Computed values

Sn3Sr2BaO9 (No. 65) by MACE-MPA-0 (machine-learned potential) -> cell volume per atom 14.1 Å³ per atom